{"compound": "lead selenide PbSe2", "space_group": "Pnnm", "method": "HLE16", "median optical excitation energy [eV]": 4.212}